formula  space group  case  functional  remark  result
indium gallium oxide (amorphous, 3 In per 1 Ga)  -  O atom (neighbours Ga at 1.98 Å (which has 5 O), In at 2.19 Å (4 O), In at 2.26 Å (6 O), In at 2.30 Å (5 O); 2.63 Å from the defect) at an O vacancy holding one H (charge +1; as H on metal; the missing O was bonded to 3 In and 1 Ga; nearest metals In at 2.1 Å, In at 2.1 Å, Ga at 2.4 Å, In at 2.6 Å and In at 3.6 Å)  HSE06 ΔSCF on r²SCAN geometries  not checked against measurements; a learned potential made the glass; without the cell's charged background, about 0.2 eV higher per unit of positive charge  core-level O 1s binding-energy shift (relative to its element's mean in the defect-free film) 0.36 eV
bare cubic TaN(100), distorted  -  O atom (bonded to C, and to Ta of the surface) of intact adsorbed acetone, coverage 0.65 per nm²  RPBE ΔSCF on r²SCAN+rVV10 geometries  not checked against measurements; the thin slab distorts; the surface is metastable, as it has a lower form; the slab is probably too thin, so it may be 0.4 eV off  core-level O 1s binding-energy shift (relative to O bonded to C in gaseous acetone, after adding the adsorbate-free surface's work function) -3.91 eV
indium zinc oxide (amorphous, 2 In per 1 Zn)  -  O atom (neighbours Zn at 2.05 Å (which has 5 O), In at 2.07 Å (5 O), In at 2.20 Å (5 O), In at 2.38 Å (6 O); 3.78 Å from the defect) at an O vacancy (charge 0; the missing O was bonded to 3 In and 1 Zn; nearest metals Zn at 1.8 Å, In at 1.8 Å, In at 2.5 Å, In at 2.7 Å and Zn at 3.8 Å)  HSE06 ΔSCF on r²SCAN geometries  not checked against measurements; a learned potential made the glass  core-level O 1s binding-energy shift (relative to its element's mean in the defect-free film) 0.16 eV
rutile titanium dioxide  -  (Ga_Ti–Mg_Ti) defect complex, charge -3, atom: O with 1 Ti at 1.79 Å, 1 Ga at 1.93 Å and 1 Mg at 2.02 Å, 1.9 Å from the defect  r²SCAN ΔSCF  such values missed their lab check  core-level O 1s binding-energy shift (relative to the perfect crystal) -0.21 eV; initial-state part of the O 1s shift (relative to the perfect crystal) -0.50 eV; final-state (screening) part of the O 1s shift (relative to the perfect crystal) 0.29 eV
hydroxylated (0001) slab of hexagonal La2O3 (OH coverage: 10.0 nm⁻²)  -  O atom (bonded to C, and to 2 La of the surface) of intact adsorbed acetic acid, coverage 0.83 × 10¹⁴ cm⁻²  r²SCAN ΔSCF on r²SCAN+rVV10 geometries  not checked against measurements; one of several forms of this termination; the surface is metastable, as it has a lower form; at best metastable, as a reacted form is lower; a bond of the surface opens; a little less sure, as it converged slowly  core-level O 1s binding-energy shift (relative to O bonded to C in gaseous AcOH) -3.92 eV; final-state (screening) part of the O 1s shift (relative to O bonded to C in gaseous AcOH) -1.96 eV
interface model of monoclinic HfO2(001) on a-SiO2  -  O atom (bonded to 2 Si at 1.62 to 1.65 Å with an angle of 109°; 5.3 Å from the defect's centre; 2.0 Å into the amorphous SiO2 from the interface) at an O vacancy (charge 0; 6.2 Å into the amorphous SiO2 from the interface) in a stack  HSE06 ΔSCF  atoms' shifts narrowly missed their lab check; one small model of the interface  core-level O 1s binding-energy shift (relative to the same atom without the defect) -0.02 eV
GaN/SiO2 heterostructure formed on the polar surfaces of GaN  -  O atom (bonded to 1 Si at 1.59 Å and 1 Ga at 1.81 Å with an angle of 125°; 4.3 Å from the defect's centre; 1.0 Å into the amorphous SiO2 from the interface at the Ga face (0001) of GaN) at an N vacancy with added O (charge -1; 1.4 Å into the GaN from the interface at the Ga face (0001) of GaN) in a stack  HSE06 ΔSCF  atoms' shifts narrowly missed their lab check; one small model of the interface  core-level O 1s binding-energy shift (relative to the same atom without the defect) -1.44 eV
cubic Y2O3  Ia-3  Zr on Y's site next to a vacancy of O, charge -1, on the Y site with 6 O at 2.25 to 2.33 Å, atom: O with 3 Y at 2.25 to 2.28 Å and 1 Zr at 2.39 Å, 2.4 Å from the defect  r²SCAN ΔSCF  such values missed their lab check; the ground state's spin is unsure  core-level O 1s binding-energy shift (relative to the perfect crystal) -0.37 eV; initial-state part of the O 1s shift (relative to the perfect crystal) -0.15 eV; final-state (screening) part of the O 1s shift (relative to the perfect crystal) -0.22 eV
rhombohedral lanthanum aluminate  No. 167  Ca_La center, charge -1, atom: O with 2 Al at 1.89 Å, 1 Ca at 2.50 Å and 3 La at 2.65 to 2.86 Å, 2.5 Å from the defect  HSE06 ΔSCF on r²SCAN geometries  such values missed their lab check  core-level O 1s binding-energy shift (relative to the perfect crystal) -0.23 eV
monoclinic HfO2(010) between TiN(001) electrodes with 7.5 more O per nm²  -  O atom (bonded to 1 Al at 1.83 Å and 2 Hf at 2.02 to 2.19 Å; bonded to the added Al; 1.9 Å into the monoclinic HfO2(010) from the electrode's outer plane) at Al on Ti's site (in the electrode's outer plane) in a stack  r²SCAN ΔSCF  atoms' shifts narrowly missed their lab check; one small model of the interface; the shift's zero is unsure by a few tenths of an eV  core-level O 1s binding-energy shift (relative to the mean line 3 to 5.5 Å from the metal in the monoclinic HfO2(010) without the defect) -0.49 eV
gallium zinc oxide (amorphous, 5 Ga per 1 Zn)  -  O atom (neighbours Ga at 1.89 Å (which has 4 O), Ga at 1.92 Å (4 O), Ga at 1.97 Å (6 O), Zn at 2.07 Å (6 O)), defect-free quenched configuration #3  r²SCAN ΔSCF  not checked against measurements; a learned potential made the glass  core-level O 1s binding-energy shift (relative to its element's mean in the defect-free film) 0.46 eV
a-HfO2 on a-In2O3  -  O atom (bonded to 1 H at 0.97 Å and 2 In at 2.10 to 2.22 Å; bonded to the added H; 5.8 Å into the amorphous In2O3 from the interface) at an O vacancy with added 2 H (charge +4; 5.2 Å into the amorphous In2O3 from the interface) in a stack  r²SCAN ΔSCF on HSE06 geometries  atoms' shifts narrowly missed their lab check; one small model of the interface; includes a wider rearrangement of the stack; an unsure alignment; the passivant doesn't stay bonded at the defect  core-level O 1s binding-energy shift (relative to the mean line inside the amorphous In2O3 without the defect) 1.87 eV